Simulation summary

ωB97X-D3(BJ) predicts that the protonolysis reaction BCl3(g) + HBr(g) → BBrCl2(g) + HCl(g) has a ΔSr(T = 298 K, P = 1 bar) of 8.9 J/(mol K) and a ΔZPE of reaction of 0.4 kJ/mol.
HSE06 on r2SCAN geometries gives an In atom (neighbours O at 2.12, 2.13, 2.14, 2.22, 2.26 and 2.27 Å; nearest metal Zn at 2.98 Å; 3.53 Å from the defect) at an O vacancy (charge +2; the missing O was bonded to 2 Ga; nearest metals Ga at 1.6 Å, Ga at 2.7 Å, Zn at 2.8 Å, Ga at 3.1 Å and In at 3.5 Å) in amorphous In-Ga-Zn oxide (In:Ga:Zn = 1:3:2) (remark: such values missed their lab check, which had only other elements; a learned potential made the glass; includes a lasting rearrangement of the glass) an indium-115 quadrupolar coupling C_Q of 149 MHz and an asymmetry parameter η of the electric field gradient tensor of 0.70.
r2SCAN gives a pair made of a B-for-Ga substitution and an As-on-Ga antisite in zincblende GaAs (F-43m) (charge 0) (remark: such values missed their lab check; one k-point can split like atoms by about 0.3 eV) an As 3d XPS binding energy shift from the pristine host (initial-state approximation, one atom 1.2 Å away from the defect center) of -0.02 eV, an As 3d XPS binding energy shift from the pristine host (initial-state approximation, one atom 2.1 Å away from the defect center) of 0.94 eV, an As 3d XPS binding energy shift from the pristine host (initial-state approximation, one atom 2.9 Å away from the defect center) of 0.25 eV, an As 3d XPS binding energy shift from the pristine host (initial-state approximation, one atom 3.0 Å away from the defect center) of 0.24 eV, an initial-state contribution to the As 3d XPS binding-energy shift from the pristine crystal, averaged over 2 atoms 3.3 Å from the defect centre of 0.38 eV and an As 3d XPS binding energy shift from the pristine host (initial-state approximation, one atom 4.0 Å away from the defect center) of 0.15 eV.
optB88-vdW//rev-vdW-DF2 gives Al(CH3CH(CH2)CH3)3 adsorbed on Al-terminated RuAl(100) precovered with 22.3 Ru per nm² (1.61 nm² cell) (remark: the same calculation in rev-vdW-DF2 missed its lab check on clean surfaces; a bond is so stretched that an adsorbate may be little more than its pieces; an adsorbed state may be short-lived; it may split as it lands; the search may have missed a lower arrangement of the layer) an adsorbate binding energy (negative = attractive) of -4.05 eV and a ΔE_ads relative to the clean surface (positive = weaker adsorption) of -2.28 eV.
PBEsol predicts that a single Pd atom adsorbed on Au(100) (remark: the same calculation in r2SCAN+rVV10 missed its lab check on metal adatoms) has an adsorption energy relative to the free atom (negative = bound) of -3.792 eV.
RPBE ΔSCF on r2SCAN+rVV10 geometries gives a C atom (bonded to 3 H and Pt, and to Rh of the surface) of intact adsorbed Pt(MeCp)Me3 on clean (111) surface of rhodium (coverage 1.01 per nm²) (remark: not checked against measurements; partly dissociated, with a bond stretched by over 18%) a C 1s binding energy plus the adsorbate-free surface's work function, minus the 1s binding energy of C bonded to 3 H and Pt in gas-phase Pt(MeCp)Me3 of -0.86 eV.
HSE06 predicts that the Pd interstitial in ordered Hf0.5Zr0.5O2 (P-1) (an ordered alloy) (remark: a lower state may be missing; this method missed its lab check) has a lowest stable charge state of -2 e.
harmonic transition-state theory on r2SCAN+rVV10//rev-vdW-DF2 gives HfH(NH2)F* → HfH(NH2)* + F* on Hf/N-terminated HfN(100) (remark: the same calculation in rev-vdW-DF2 missed its lab check on barriers) a log10(kf/s⁻¹) at 200 °C of 1.2, a log10(kf/s⁻¹) at 300 °C of 3.2, a log10(kf/s⁻¹) at 400 °C of 4.6 and a log10 of the reverse rate constant in s⁻¹ at 300 °C, per site at unit coverages of 5.4.
RPBE on rescaled r2SCAN geometries predicts that a freestanding 1.24 nm (010) film of TiSi2 (Fddd) (with a the shortest axis and c the longest, 18 atomic layers, both faces Si-terminated and cut 0.72 Å above the next Ti layer, with 4.9 N atoms/nm² adsorbed in an ordered layer on the top face) (remark: this method missed its lab check on elements' work functions; partly reconstructed from the ideal cut) has an average work function of the top and bottom surfaces of 4.92 eV.
HISS gives Bi on La's site in hexagonal La2O3 (P-3m1) (net spin 1 μB at charge -1 and 0 μB at charge -2) (remark: one charge is never the lowest (negative U); the same atoms are lower as another defect; such barriers missed their lab check, and real ones can be far lower) an electron capture barrier Eb (classical, CCD, initial charge state q = -1) of 0.03 eV and a ΔEb for e⁻ capture (Marcus), initial charge state -1 of 0.03 eV.
ωB97M-V/SMD//B3LYP-D4 predicts that the wet-etch step in which aqueous OH⁻ breaks the Ti-O bond of the TiO2 cluster model TiF3-OTi(OH)3 (3 further explicit waters, etchant at 1 mol/L, hydrolysis) (remark: this method missed its lab check; includes the metal's uptake of water; the metal may hold too few waters; forms with a further bridge, which can be much lower, were left out) has an electronic energy change on forming the reactant complex from the isolated reactants of -181.6 kJ/mol and a ΔE_elec of the product complex vs. separated reactants of -159.1 kJ/mol.
r2SCAN predicts that an O atom (bonded to 4 In at 2.08 to 2.31 Å) in amorphous indium gallium oxide with an atomic In:Ga ratio of 3:1 (defect-free, quenched sample 5) (remark: such values missed their lab check; a learned potential made the glass) has a NQCC C_Q for ¹⁷O of -1.51 MHz and an asymmetry parameter η of the electric field gradient tensor of 0.82.
HSE06 predicts that a pair made of a Sn-for-Hf substitution and a S-for-O substitution in monoclinic HfO2 (charge +1, spin 1/2, on the O site with 3 Hf at a mean 2.08 Å, about C1 symmetry, nucleus: Hf with 6 O at 2.06 to 2.18 Å and 1 S at 2.48 Å, 2.48 Å from the atom with the most spin) (remark: this charge is never the stable one) has an integrated spin magnetization in the atom's Voronoi volume of -0.002 electrons, a spin-up minus spin-down p occupation in the atom's PAW sphere of -0.001 electrons and an integrated d spin density inside the atomic PAW sphere of -0.003 electrons.
HSE06-D3(BJ)//r2SCAN+rVV10 gives the etch step (*Si)SiCl3 + *Si-Cl → *Si-*Si + SiCl4(g), where the two that stay were already bonded before the step (SiCl4 leaving, with a neighbour's Cl; once the site has reacted with 2 Cl2; Ge in place of one of the site's Si neighbours) on Si(100)-(2×1), with one Cl on each dimer atom (1.18 nm² cell) (remark: r2SCAN+rVV10 missed its lab check on desorption; a ligand bridges two atoms, which the equation doesn't show; includes the strain of a crowded layer; other bonds change too) an E_rxn to the isolated products of -0.54 eV.
r2SCAN gives V_O–H complex near the a-HfO2/a-InGaZnO4 interface (2.0 Å into the amorphous InGaZnO4 from interface 2) (remark: one site in one model; a nearby site is lower; a lower state of another sort isn't counted; a lower structure may be missing; the passivant doesn't stay bonded at the defect; its depth differs with its charge; not checked against measurements) an energy gain on capture of a free H atom (positive if bound) without change of the charge state +2 of 2.07 eV.
PBE0-D3(BJ)//ωB97X-D3(BJ) predicts that the gas-phase dissociative ionization e⁻ + SbCl2(OtBu) → SbCl(OtBu) + Cl⁺ + 2 e⁻ (remark: not checked against measurements) has an Eth (thermochemical, 0 K) of 16.46 eV.
r2SCAN molecular dynamics predicts that the recoil ejection of SO2 from the surface of monolayer of MoS2, then modified (S replaced by 2 O: 2.9 per nm²) (kick along the outward normal to the group SO2 as a whole with ligands that it shared with its neighbours, which has 1 S-O and 1 O-Mo bonds to the surface and whose S lies 0.87 Å below the highest atom, 1.40 nm² cell at 0 K, one trajectory after a recoil of 2.577 eV) (remark: may be off, as the trajectory didn't conserve energy well) has a vertical displacement of SO2 at 20.04 fs of 0.520 Å, a vertical displacement of SO2 at 44.04 fs of 1.01 Å, a vertical displacement of SO2 at 80.04 fs of 1.52 Å, a vertical displacement of SO2 at 266.04 fs of 2.01 Å, a vertical displacement of SO2 at 401.03 fs of 2.50 Å and a vertical displacement of SO2 at 452.03 fs of 3.02 Å.
PBE0-D3(BJ)/SMD//B3LYP-D4 predicts that cleavage of Ge–O in Ge(GeH3)(OH)2–OGeH3 by HF (aq.), native Ge oxide cluster model (3 further explicit waters, etchant at 1 mol/L, associative path) (remark: this method missed its lab check) has a ΔG of the product complex vs. separated reactants (25 °C) of 12.5 kJ/mol.
BEEF-vdW on rev-vdW-DF2 geometries predicts that an ordered monolayer of the carboxylic acid C13H10O2 (R-COOH → RCOO* + ½ H2, R = biphenyl-4-yl) on (111) face of bare iridium (3.93 molecules per nm², 2 per cell) (remark: not checked against measurements; a thicker slab probably binds a little more strongly) has a reaction energy per molecule relative to the uncoated surface and gas-phase molecules (negative = favorable) of -1.05 eV.
DD-r2SCAN predicts that a Ge-for-Al substitution in alpha-Al2O3 (R-3c) (net spin 0 μB at charge -1 and 1 μB at charge -2) (remark: one charge is never the lowest (negative U)) has a double acceptor level (−/2−) above Ev of 8.74 eV and a double acceptor level (−/2−) below Ec of 1.41 eV.
optB88-vdW//rev-vdW-DF2 gives SiH3CH3* → CH3* + SiH3* on Si-terminated TaSi2(10-12) with 11.8 preadsorbed Si atoms/nm² (1.53 nm² cell) (remark: the same calculation in rev-vdW-DF2 missed its lab check on clean surfaces' barriers) an activation energy from the adsorbed reactant of 1.69 eV, an ETS − E(separately adsorbed products) of 2.77 eV and an energy of the activated complex relative to the reactant in the gas phase of 1.21 eV.
LAK on r2SCAN+rVV10 geometries predicts that 2H-MoTe2 (space group P63/mmc) with Br replacing 1% of the Te atoms (2.6×10²⁰ cm⁻³) (bulk layered crystal, periodic array of neutral dopants, at the undoped r2SCAN+rVV10 lattice, site symmetry m, no spin-orbit coupling) (remark: not checked against measurements; another form is close in energy, and other methods may prefer it) has a bromine character of the conduction band edge of 0.3 % and an Ec(minority spin) − Ec(majority spin) of -0.002 eV.
harmonic transition-state theory on optB88-vdW//rev-vdW-DF2 predicts that the reaction Ru(CH2CHCHCH2)(PhEt)* + O* → Ru(CH2CHCCH2)(PhEt)* + OH* on Ru(10-15) precovered with 5.9 O per nm² (1.69 nm² cell, PhEt: ethylbenzene) (remark: the same calculation in rev-vdW-DF2 missed its lab check on clean surfaces' barriers; the layer rearranges into a higher form than its reference, and a lower one may exist; the search may have missed a lower arrangement of the layer; may be too fast, as any rise to the separated fragments isn't counted) has a log10 k_fwd (s⁻¹ per site, unit coverages) at 200 °C of -5.1, a log10 k_fwd (s⁻¹ per site, unit coverages) at 300 °C of -1.9 and a log10 k_fwd (s⁻¹ per site, unit coverages) at 400 °C of 0.3.
PBEsol gives monoclinic (P21/c) ZrO2 with Be on 3.12% of the cation sites and compensating vacancies on 1.56% of the O sites (clamped to the polar phase's (111) plane at 0% biaxial strain, in its own lowest orientation, one quasi-random Zr31BeO63 cell) (remark: not checked against measurements; the monoclinic phase is strongly distorted) a film energy relative to the polar orthorhombic phase (Pca2_1) film of 24.1 meV per formula unit.